Task: estimate the r2SCAN+rVV10 result for SiCl4 adsorbed on bare wurtzite ZnO(10-10) (coverage 0.75 per nm², intact) (remark: at best metastable, as a reacted form is lower in r2SCAN+rVV10).
Answer: shortest bond from adsorbate Cl to surface Zn 2.69 Å and largest change in silicon-chlorine bond length on adsorption -0.024 Å